First-principles data

[r²SCAN] (100) tetragonal Pd7LaAs2 surface (I4/mmm), 8.3-Å-thick slab: computed E_gap = 0.00 eV